Simulation summary

the aqueous equilibrium [Mo(OH)(H2O)5]²⁺ ⇌ [Mo(OH)2(H2O)4]⁺ + H⁺
functional: ωB97M-V/SMD//B3LYP-D4 with no outer waters and a literature proton hydration energy
remark: this method missed its lab check; the method's mean absolute error on like measurements is 4.1 log units
−log₁₀ K_a (T = 25 °C): 1.5
ΔG°_rxn(25 °C): 8.4 kJ/mol

gaseous Sn(vinyl)4
functional: PBE0-D3(BJ)
Sn-C bond length (central atom to ligand): 2.132 Å
IAO partial charge of the central Sn atom: 1.13 e
central-atom Sn charge from Bader charge analysis: 1.66 e

an O vacancy in amorphous Ga-Zn oxide (Ga:Zn = 1:2)
functional: HISS
remark: a learned potential made the glass; not checked against measurements
standard deviation over sites of the lowest single-hop vacancy migration barrier, charge +2: 0.40 eV

substrate-free Hf0.5Zr0.5O2 film 5 cation layers thick, cut parallel to the (-111) plane of the monoclinic P21/c crystal, hafnium and zirconium occupying alternate planes, 1 HF added to each face of the 44 Å² cell
functional: r²SCAN+rVV10
remark: not checked against measurements; sensitive to the arrangement of H; the k-mesh can miss a band edge
E_vac − E_CBM(bulk) at the surface with the higher vacuum level: 2.56 eV
bulk-referenced electron affinity (lower-vacuum-level side): 2.48 eV

Fe [Im-3m], (112)[-1-11] shear loading, all other σ_ij = 0
functional: r2SCAN
remark: not checked against measurements; functionals differ widely for this metal
critical engineering shear strain at the stress peak: 18.9 %

amorphous InGaZnO_x (In/Ga/Zn molar ratio 3/1/1), In atom (bonded to 5 O; 2.68 Å from the defect) at an O vacancy holding two H (charge +2; as one H on metal and a hydroxyl; the missing O was bonded to 2 In and 2 Zn; nearest metals In at 2.0 Å, Zn at 2.2 Å, In at 2.4 Å, Zn at 2.7 Å and Zn at 3.1 Å)
functional: r2SCAN
remark: not checked against measurements; a learned potential made the glass; without the cell's charged background, about 0.2 eV higher per unit of positive charge; with the core hole its sign may differ
initial-state indium 1s core-electron binding energy minus its mean value in the film without defects: 0.19 eV
defect-induced initial-state shift in the In 1s binding energy of the same atom: 0.35 eV

bare ruthenium(0001), methoxo(methyl)bis(methylcyclopentadienyl)hafnium adsorbed on a full inhibitor layer of aniline (bound by aniline → C6H6N* + ½ H2; 1.9 per nm²), 1.57 nm² supercell
functional: r²SCAN+rVV10
minimum interatomic distance between H of the adsorbed molecule and Ru of the substrate surface: 2.69 Å
elevation of the precursor's Hf above the highest non-hydrogen atom of the undisturbed layer: 3.1 Å
Bader charge of the adsorbate: -0.05 e

amorphous InGaZnO_x (In/Ga/Zn molar ratio 4/2/3), Ga atom (bonded to 4 O at 1.84 to 1.90 Å), pristine structure from quench run 3
functional: LAK on r²SCAN geometries
remark: such values missed their lab check; a learned potential made the glass
⁷¹Ga quadrupole coupling constant (C_Q): -21.1 MHz

amorphous SiO2 surface with an OH density of 4.1 nm⁻², reaction O-H* + HfCp(NMe2)3 → O-Hf(C5H5)(NMe2)2* + HNMe2 (HfCp(NMe2)3 = (cyclopentadienyl)tris(dimethylamido)hafnium) at a full inhibitor layer of butyltrihydroxysilane (bound by Si(nBu)(OH)3 + H* → SiC4H11O2* + H2O; 2.8 per nm²), 1.45 nm² supercell
functional: HSE06-D3(BJ)//r²SCAN+rVV10
remark: not checked against measurements; an unconfirmed saddle; one patch of a glass that a learned potential made; the slab has a lower form
transition-state energy referenced to the reactants at infinite separation: 0.30 eV
activation barrier from the adsorbed state: 1.30 eV
shift of the transition-state energy by the inhibitor, inhibited less uninhibited surface, each at its best site: 1.97 eV

CH3C(CH2)CH2/Mo(110)
functional: rev-vdW-DF2
net QTAIM charge on the adsorbate: -0.91 e
Δφ on adsorption at 1.12 nm² per adsorbate: -0.59 eV
highest adsorbate normal-mode frequency (harmonic approximation): 3003 cm⁻¹

excess Ru atom in non-crystalline Zr2Al2O7, electron chemical potential at midgap
functional: DD-PBE0 on r²SCAN geometries
remark: not checked against measurements; a learned potential made the glass
stable charge state q: 2 e

amorphous InGaZnO_x (In/Ga/Zn molar ratio 1/2/1), O atom (neighbours Ga at 1.83 Å (which has 4 O), Ga at 1.89 Å (4 O), Zn at 1.92 Å (4 O); 2.41 Å from the defect) at an O vacancy (charge 0; the missing O was bonded to 3 Ga; nearest metals Ga at 1.5 Å, Ga at 1.7 Å, Ga at 2.6 Å, Ga at 3.4 Å and Zn at 3.4 Å)
functional: HSE06 ΔSCF on r²SCAN geometries
remark: not checked against measurements; a learned potential made the glass
E_B(O 1s) − ⟨E_B(O 1s, defect-free film)⟩: 0.39 eV

aqueous cleavage of the Ti-N bond of Ti(NH2)3-NHTi(NH2)3 (a cluster model of a nitrogen-rich nitride of Ti) by F⁻, 3 extra explicit H2O, [etchant] = 1 M, incoming ligand coordinates to the metal first
functional: PBE0-D3(BJ)/SMD//B3LYP-D4
remark: this method missed its lab check; no saddle was found, so a constrained structure stands in for it; includes the metal's uptake of water; the metal may hold too few waters; forms with a further bridge, which can be much lower, were left out
ΔG‡(TS2) with respect to the separated reactants for Ti–N bond scission at 25 °C: -245.9 kJ/mol

N_O in amorphous In-Ga oxide (In:Ga = 1:2), O site originally coordinated by Ga (1.78 Å) and two In (2.05 and 2.12 Å)
functional: HSE06
remark: a learned potential made the glass; not checked against measurements, and a related check on crystals missed; the RPA puts such levels lower in energy; one site in one model; includes a lasting rearrangement of the glass
(+/-) thermodynamic transition level below the conduction band edge: 1.22 eV

Hf0.5Zr0.5O2:Al (6.25 cat%) in the monoclinic P21/c phase with compensating V_O on 1.56% of sites, epitaxial constraint: polar phase (001), biaxial strain -1%, orientation of lowest energy for this phase, 1 SQS, Hf15Zr15Al2O63
functional: r²SCAN+rVV10
remark: not checked against measurements
calculated band gap E_g (counting any defect levels): 4.3 eV

Al3Ta [I4/mmm], Ta vacancy, D022 structure
functional: r²SCAN + dilute-defect thermodynamics
remark: not checked against measurements
E_f,eff (low T, stoichiometric composition): 1.41 eV

P21/c Hf0.5Zr0.5O2 co-doped with 12.5% Al and 6.25% Ti on the cation sublattice, charge-compensated by vacancies on 3.12% of O sites, fully relaxed, single Hf13Zr13Al4Ti2O62 SQS
functional: LDA
remark: not checked against measurements; a more distorted form of the stress-free polar phase is lower
energy referenced to the polar Pca21 structure: -62.8 meV per formula unit

C15 Be2Nb, after r2SCAN structural relaxation
functional: r²SCAN + Boltzmann transport with a constant mean free path
remark: this method missed its lab check; the bands' parts of the mean Hall coefficient nearly cancel, so unequal scattering could change even its sign
ordinary R_H (295 K, B → 0): 3.46 ×10⁻¹⁰ m³/C

initially bare anatase TiO2(101), after adsorbing 3.4 HBr per nm², 1.16 nm² cell
functional: r²SCAN+rVV10
remark: from a provisional projection
avg. ICOHP (O–Ti back bonds, intact), before modification, surface O binding 1 added H: -5.92 eV
average O-Ti back-bond ICOHP after surface modification (unbroken bonds, surface O with 1 added H): -3.81 eV

amorphous HfO2 with 6.7 F per nm², reaction Hf* + 4 F* + 3 Zn(C2H5)2(g) → Hf vacancy + HfF(C2H5)3(g) + 3 ZnF(C2H5)(g) at a top Hf atom (originally bonded to 5 F and 1 O), 1.19 nm² cell
functional: r²SCAN+rVV10
remark: this method missed its lab check on which materials etch; one patch of a glass that a learned potential made; the surface is metastable, as it has a lower form
overall reaction energy per removed atom: 7.83 eV

reaction Ti(N(CH3)2)2Cl2(g) + 11/6 [AlCl3]2(g) + 9/2 H2(g) → Al3Ti(s) + 2/3 AlCl3(g) + 2 CH3NCH2(g) + 11 HCl(g)
functional: CCSD(T) with measured sublimation enthalpies and rev-vdW-DF2's formation energy of the solid
heat of reaction at 298 K (ΔH): 15.84 eV

atomic Si adsorbed on Si/Ti-terminated C54-TiSi2(131) (axes a < b < c)
functional: rev-vdW-DF2
remark: this method missed its lab check
formation energy referenced to gas-phase SiH4 and H2: -0.83 eV

gaseous IrS2, name: iridium disulfide
functional: ωB97M-V//ωB97X-D3(BJ)
remark: not checked against measurements; unsure, as CCSD(T) disagrees; spin-contaminated; a ground state's spin is unsure
adiabatic IE with rearrangement upon ionization: 8.52 eV

the aqueous cleavage of the Si-Ge bond of SiH(GeH3)(SiH3)-GeH3 (a cluster model of SiGe) by OH⁻, 3 further explicit waters, etchant at 1 mol/L, direct path with no adduct
functional: ωB97M-V/SMD//B3LYP-D4
remark: this method missed its lab check; the change with temperature is unreliable; ωB97M-V's barriers for Ge and SiGe are far above those from measured etch rates
ΔG‡ at 80 °C (maximum rise in G from the reactants or any prior minimum): 76.6 kJ/mol
log10 of the reaction rate per bond in 1/s from the Eyring equation at 80 °C with 1 M etchant: 1.5

N occupying the oxygen site in a-InGaZnO4, O site originally coordinated by Ga (1.92 Å) and three Zn (1.94, 1.99, 2.06 Å), E_F at the CBM, referenced to ½N2 and ½O2
functional: HISS
remark: a learned potential made the glass; not checked against measurements, and a related check on crystals missed; a single hole may be bound too weakly; one site in one model
formation energy in charge state 0: 5.17 eV

Cl adatom on clean In0.5Ga0.5As(110), coverage of 0.69 nm⁻²
functional: rev-vdW-DF2//r²SCAN+rVV10
remark: the same calculation in r2SCAN+rVV10 missed its lab check; the alloy is an ordered stand-in
adsorption energy (negative if bound): -2.59 eV
adsorption energy relative to ½ Cl2: -1.18 eV

cuprite Cu2O, Ca_Cu defect
functional: DD-RSH-CAM
remark: spin-orbit coupling matters here, and is left out; a less sure level; this method missed its lab check
(+/0) thermodynamic transition level above the valence band edge: 1.83 eV
(+/0) thermodynamic transition level below the conduction band edge: 0.52 eV

Al-doped, O-deficient tetragonal Hf0.5Zr0.5O2 (P42/nmc) with Al on 6.25% of cation sites and compensating vacancies on 1.56% of O sites, fully relaxed, single Hf15Zr15Al2O63 SQS
functional: HSE06 on r²SCAN+rVV10 geometries
remark: the same calculation in r2SCAN+rVV10 missed its lab check
energy referenced to the polar Pca21 structure: 16.6 meV per formula unit

Cu [Fm-3m], H atom adsorption on the (111) surface, unreconstructed vicinal (557), A-type steps, 12.4 Å terraces, one H per 7.6 Å of step, H in an fcc site at the step, bound to 1 edge and 2 terrace Cu atoms
functional: PBEsol
remark: converged only to about 0.04 eV
work function change relative to the clean surface: 0.05 eV

fragmentation of surface-bound MoO2(NH3)Cl2 into surface-bound MoO2Cl2 and NH3 on the (001) face of beta-Mo2N terminated by molybdenum and nitrogen
functional: harmonic transition-state theory on RPBE//rev-vdW-DF2
remark: the program warned about an electronic state; a lower minimum than the products' lies just after the saddle
log10 k_b (s⁻¹ per site, unit coverages) at 300 °C: 7.4

indium gallium oxide (amorphous, 1 In per 5 Ga), O atom (bonded to 3 Ga; 2.60 Å from the defect) at an O vacancy holding one H (charge +1; as H on metal; the missing O was bonded to 3 Ga; nearest metals Ga at 1.8 Å, Ga at 2.2 Å, Ga at 2.3 Å, Ga at 2.8 Å and Ga at 3.4 Å)
functional: r2SCAN
remark: not checked against measurements; a learned potential made the glass; without the cell's charged background, about 0.2 eV higher per unit of positive charge; with the core hole its sign may differ
initial-state oxygen 1s core-electron binding energy minus its mean value in the film without defects: 0.48 eV
defect-induced initial-state shift in the O 1s binding energy of the same atom: 0.40 eV

SiO/W(110)
functional: RPBE//rev-vdW-DF2
remark: the same calculation in rev-vdW-DF2 missed its lab check
adsorption energy E_ads (negative = bound): -2.78 eV
reaction energy to form it from the gases H2O, SiH4 and H2: -1.42 eV